DFT results

compound	space group	system	observed	method	remark	result
Er₈AgAl₇O₂₄	P1̄	-	-	r2SCAN0	4f moments left out; the magnetic order is undecided	largest atomic moment 0.91 μB; magnetisation 0.06 T
Ru2PoTe3	R-3	-	-	r2SCAN+rVV10	-	bulk modulus 120 GPa
ZrRhSb	Pnma	-	-	r2SCAN	-	shear modulus 64 GPa; Young's modulus 169 GPa
AlTe (aluminum monotelluride)	C2/m	(100) slab	-	r2SCAN+rVV10	-	surface energy 0.1 J/m²
CsC8	P6222	-	CsC8 (phase not stated): formation enthalpy = -83.2 kJ/mol	r2SCAN	-	energy of formation -0.1 eV per atom
La4Sc4PSe10Br	P1	-	-	r2SCAN	-	bulk modulus 63 GPa
CsTh5Rh16Ge10As4	P4/mmm	-	-	r2SCAN	-	bulk modulus 111 GPa
Zn2P3N6	I-43m	-	-	r2SCAN	-	net moment 0.0 μB per atom
ScPb2	P6222	-	-	HSE06	-	net moment 0.0 μB per atom
Co₃Si₄O₁₀Cl₂	C2/m	-	-	r2SCAN+U+rVV10	-	gain of a spin spiral over the lowest collinear order 0.0 meV per magnetic atom; twist of the spin spiral 0 ° per nm; angle from collinear of the spiral's nearest spins that turn 0.00 °
zinc-blende gallium phosphide	F4̄3m	-	-	r2SCAN	-	net moment 0.0 μB per atom
Sc₄SiTe₄	I4/m	-	-	r2SCAN	-	energy of formation -1.1 eV per atom